KNaTe (Pnma, No. 62) / r2SCAN+rVV10 / mean Bader charge (K): 0.78 e / mean Bader charge (Na): 0.81 e / mean Bader charge (Te): -1.59 e
Li7MnN4 (P42/nmc, No. 137) / r²SCAN / mean Bader charge (Li): 0.86 e / mean Bader charge (Mn): 1.49 e / mean Bader charge (N): -1.87 e
Ba2La(CO3)3F (P21/m, No. 11) / r²SCAN / mean Bader charge (Ba): 1.70 e / mean Bader charge (La): 2.31 e / mean Bader charge (C): 2.35 e / mean Bader charge (O): -1.32 e / mean Bader charge (F): -0.83 e
YMnC2 (P63/mmc, No. 194) / r²SCAN / mean Bader charge (Y): 1.76 e / mean Bader charge (Mn): 0.84 e / mean Bader charge (C): -1.30 e
BaAlV2O8 (P-3m1, No. 164) / r²SCAN / mean Bader charge (Ba): 1.68 e / mean Bader charge (Al): 2.61 e / mean Bader charge (V): 2.27 e / mean Bader charge (O): -1.11 e
NaIn2MoF8 (C2/m, No. 12) / r2SCAN+U / mean Bader charge (Na): 0.91 e / mean Bader charge (In): 1.56 e / mean Bader charge (Mo): 2.16 e / mean Bader charge (F): -0.77 e
RbLiNp2Se4 (Cmcm, No. 63) / r2SCAN+rVV10 / mean Bader charge (Rb): 0.81 e / mean Bader charge (Li): 0.87 e / mean Bader charge (Np): 1.79 e / mean Bader charge (Se): -1.31 e
LaPtAgAl5 (Imm2, No. 44) / r²SCAN / mean Bader charge (La): 1.51 e / mean Bader charge (Pt): -4.22 e / mean Bader charge (Ag): -2.60 e / mean Bader charge (Al): 1.06 e